First-principles data

| compound | space group | system | theory | remark | result |
|---|---|---|---|---|---|
| RuFeP<sub>2</sub> | Pmc2<sub>1</sub> | neutral P antisite on the Ru site, 32-atom cell | DFT (r2SCAN) | - | density of states within about 0.4 eV of the Fermi energy 0.368 states/eV per atom; degree of spin polarisation around E<sub>F</sub> -11.17 %; total spin magnetic moment of the cell 2.157 μB; largest single-site spin moment (m<sub>max</sub>) 0.856 μB |
| Mg<sub>3</sub>In<sub>2</sub>Ga | Cmmm | - | HSEsol | - | density of states within about 0.4 eV of the Fermi energy 0.327 states/eV per atom |
| Pb<sub>3</sub>SnO | Pm-3m | - | optPBE-vdW | - | density of states within about 0.4 eV of the Fermi energy 0.302 states/eV per atom |
| La4O | R-3m | - | vdW-DF-C09 | - | density of states within about 0.4 eV of the Fermi energy 1.029 states/eV per atom |
| Hf12In3Ga | P4/mmm | Nb substituting for Hf (site 1 of 5), 1 in 24 | r²SCAN+SOC | - | density of states within about 0.4 eV of the Fermi energy 0.807 states/eV per atom |
| NbWV2O8 | Cm | Cl substituting for O (site 4 of 8), 1 in 24 | DFT (r2SCAN) | - | density of states within about 0.4 eV of the Fermi energy 0.238 states/eV per atom; degree of spin polarisation around E<sub>F</sub> 81.80 %; total spin magnetic moment of the cell 15.99 μB; largest single-site spin moment (m<sub>max</sub>) 1.957 μB |
| W3VS4Se4 | P3m1 | neutral Se vacancy (site 3 of 4), 36-atom cell | r²SCAN+D3(BJ) | - | density of states within about 0.4 eV of the Fermi energy 0.110 states/eV per atom; degree of spin polarisation around E<sub>F</sub> -41.56 %; total spin magnetic moment of the cell 2.844 μB; largest single-site spin moment (m<sub>max</sub>) 0.964 μB |
| Cu3SbSe4 | I-42m | - | TM | - | density of states within about 0.4 eV of the Fermi energy 0.362 states/eV per atom |
| MgMnIn<sub>4</sub>Se<sub>8</sub> | R3m | S dopant on a Se site (next to 3 In and 1 Mg), 1 in 16 | DFT (LDA) | not the ground state | density of states within about 0.4 eV of the Fermi energy 0.142 states/eV per atom; degree of spin polarisation around E<sub>F</sub> 69.24 %; total spin magnetic moment of the cell 9.777 μB; largest single-site spin moment (m<sub>max</sub>) 4.584 μB |
| HfZr4Al | Amm2 | - | rMS-RPBEl | - | density of states within about 0.4 eV of the Fermi energy 0.908 states/eV per atom; formation energy referenced to the P-62m phases of Hf<sub>5</sub>Al and Zr<sub>5</sub>Al 0.803 meV atom⁻¹ |
| Ti<sub>5</sub>GeSi<sub>2</sub> | Fmmm | neutral N interstitial, 32-atom cell | DFT-PBEsol | doubtful: it relaxed to a cell whose proportions differ from the given one's by over 8% | density of states within about 0.4 eV of the Fermi energy 0.905 states/eV per atom |
| LaRuFeP2 | I-4m2 | Lu substituting for La, 1 in 5 | DFT (r2SCAN) | - | density of states within about 0.4 eV of the Fermi energy 0.510 states/eV per atom |
| Ru2Al3 | I4/mmm | Mo substituting for Ru, 1 in 10 | v2-sregTM | - | density of states within about 0.4 eV of the Fermi energy 0.316 states/eV per atom |
| La5Ag2In | I4/mcm | - | DFT (r2SCAN) | - | density of states within about 0.4 eV of the Fermi energy 1.218 states/eV per atom |
| YFe<sub>2</sub>SiP | I4mm | Ni dopant on a Fe site, 1 in 10 | hybrid DFT (HSE06) | - | density of states within about 0.4 eV of the Fermi energy 0.312 states/eV per atom |
| Fe<sub>3</sub>SnC | Pm-3m | In dopant on a Sn site, 1 in 8 | HISS | doubtful: the cells may be in different spin or electronic states, so their differences needn't come from the stated change | density of states within about 0.4 eV of the Fermi energy 0.236 states/eV per atom |
| LaZn<sub>2</sub>GaGe | Cmme | Sb dopant on a Ge site, 1 in 6 | DFT-PBEsol | - | density of states within about 0.4 eV of the Fermi energy 0.304 states/eV per atom |
| Zr<sub>6</sub>NbBi | Amm2 | - | vdW-DF3-opt2 | - | density of states within about 0.4 eV of the Fermi energy 1.242 states/eV per atom |
| Nb<sub>2</sub>TiMoC<sub>4</sub> | I-4m2 | neutral Ti antisite on the Nb site (site 2 of 2), 32-atom cell | r²SCAN+SOC | - | density of states within about 0.4 eV of the Fermi energy 0.397 states/eV per atom |
| Au<sub>2</sub>Cu<sub>3</sub>InSn<sub>6</sub> | P-3m1 | - | SOGGA11 | - | density of states within about 0.4 eV of the Fermi energy 0.398 states/eV per atom |
| Cu2ZnSnO4 | Pmm2 | Mg substituting for Cu (site 1 of 2), 1 in 8 | rVV10 | doubtful: the cells may differ in a second way, such as a distortion that only some of them made, so their differences needn't come from the stated change | density of states within about 0.4 eV of the Fermi energy 0.263 states/eV per atom |
| Nb4N5 | I4/m | Na substituting for Nb, 1 in 16 | DFT-PBEsol | - | density of states within about 0.4 eV of the Fermi energy 0.217 states/eV per atom |
| LuAuAl | P31m | Y dopant on a Lu site, 1 in 9 | DFT-PBEsol | - | density of states within about 0.4 eV of the Fermi energy 0.490 states/eV per atom |
| Ba<sub>4</sub>LaRu<sub>3</sub>O<sub>12</sub> | C2/m | Mn dopant on a Ru site (site 1 of 2), 1 in 6 | DFT (r2SCAN) | - | density of states within about 0.4 eV of the Fermi energy 0.238 states/eV per atom; degree of spin polarisation around E<sub>F</sub> -61.77 %; total spin magnetic moment of the cell 13 μB; largest single-site spin moment (m<sub>max</sub>) 2.522 μB |
| TiHfTaSe<sub>6</sub> | P3m1 | neutral vacant Se site (site 2 of 6), 36-atom cell | rev-vdW-DF2 | - | density of states within about 0.4 eV of the Fermi energy 0.468 states/eV per atom |
| La2Pd4Sb3As | P-4m2 | - | r²SCAN+SOC | - | density of states within about 0.4 eV of the Fermi energy 0.371 states/eV per atom |
| RuIr<sub>3</sub>O<sub>8</sub> | Immm | - | DFT-PBEsol | - | density of states within about 0.4 eV of the Fermi energy 0.471 states/eV per atom |
| Ta<sub>5</sub>Au | Cmmm | - | optB88-vdW | - | density of states within about 0.4 eV of the Fermi energy 0.919 states/eV per atom |
| LaRh<sub>3</sub>Ga<sub>2</sub> | P6/mmm | neutral vacant La site, 36-atom cell | hybrid DFT (HSE06) | - | density of states within about 0.4 eV of the Fermi energy 0.373 states/eV per atom |
| CrCoGe | P63/mmc | As substituting for Ge, 1 in 12 | HSE12s | doubtful: the run may have ended in a false, metastable or unconverged electronic or spin state | density of states within about 0.4 eV of the Fermi energy 0.288 states/eV per atom; degree of spin polarisation around E<sub>F</sub> 4.44 %; total spin magnetic moment of the cell 50.64 μB; largest single-site spin moment (m<sub>max</sub>) 3.079 μB |
| TiAl3-type VPd<sub>3</sub> | - | - | DFT-PBEsol | - | density of states within about 0.4 eV of the Fermi energy 0.899 states/eV per atom; degree of spin polarisation around E<sub>F</sub> 12.70 %; largest single-site spin moment (m<sub>max</sub>) 0.289 μB |
| CrPt<sub>2</sub>Al | P4/mmm | - | r²SCAN-L | - | density of states within about 0.4 eV of the Fermi energy 0.526 states/eV per atom; degree of spin polarisation around E<sub>F</sub> 36.00 %; largest single-site spin moment (m<sub>max</sub>) 3.332 μB |